Crystal & Case & Method & Remark & Result \\
\hline
slab model of the monoclinic HfO$_2$ (111) surface (P21/c, free-standing, 8 cation layers) & bare & r2SCAN+rVV10 & not checked against measurements & distance between cation planes 1 and 2, counting inward from the surface (average of top and bottom faces) 2.804 Å; distance between cation planes 2 and 3, counting inward from the surface (average of top and bottom faces) 2.815 Å; distance between cation planes 3 and 4, counting inward from the surface (average of top and bottom faces) 2.812 Å; distance between cation planes 4 and 5, counting inward from the surface (average of top and bottom faces) 2.811 Å \\
a free-standing (001) film of 2 cation layers cut from polar orthorhombic (Pca21) ZrO2 & polar axis c, with 2 H2O taken up on each face and 1 × (H⁺ taken off on the positive face and H⁺ added on the negative face) per 27 Å² cell & r2SCAN+rVV10 & not checked against measurements & interlayer spacing between cation layers 1 and 2 (numbered from the positively polarized surface) 2.531 Å \\
a free-standing (010) film of 2 cation layers cut from monoclinic (P21/c) Hf0.5Zr0.5O2 & Hf and Zr in alternate planes, bare & r2SCAN+rVV10 & not checked against measurements; it may have no barrier to the lower form; only metastable & cation interlayer distance d_1,2, counted from the higher-vacuum-level face 2.584 Å \\